Computed values

compound & symmetry & case & theory & result & experiment \\
\hline
Hf$_{3}$NiO & Cmcm & on the lattice of Hf3NiN & WC & density of states within about 0.2 eV of the Fermi level 0.687 states/eV per atom & - \\
CaCu5-type LaNi5 & P6/mmm & - & BEEF-vdW & computed band gap 0.00 eV & band gap = 0 eV (Haucke compound, a metal, no gap) \\
SnGe3Pb6 & I-4m2 & +3% biaxial strain in the (001) plane & PBEsol & volume 35.4 Å³/atom & - \\
TiTaCr & Imma & - & HSE06 & elastic Debye temperature 345.3 K & - \\
CSe$_{2}$ & P4$_{2}$/mnm & at 1 GPa & r2SCAN+D3(BJ) & enthalpy relative to the R-3c structure 15.03 meV/atom & - \\
GeH$_{4}$ & C2/c & at 2 GPa & r2SCAN+rVV10 & mean electron mass 0.48 m_e & - \\
tetragonal Y$_{2}$Ge$_{2}$O$_{7}$ & - & - & r2SCAN & static permittivity 10.8 & - \\
BaCaGeS4 & P21/m & - & N12-SX & computed smallest direct gap 3.751 eV & - \\
CaSrTi$_{2}$O$_{6}$ & I$\bar{4}$2m & at 4 GPa & GW (G0W0@HSE06) & computed smallest direct gap 4.189 eV & - \\
rock-salt GaAs & Fm-3m & - & SCAN & computed band gap 0.00 eV & GaAs (zincblende, F-43m): band gap = 1.43 eV \\
PtNi$_{2}$In$_{4}$ & R$\bar{3}$m & +3% uniaxial strain along [0001] & AM05 & density of states within about 0.2 eV of the Fermi level 0.533 states/eV per atom & - \\
BaPbTi2O6 & Amm2 & - & PBEsol & mean electron mass 0.75 m_e & - \\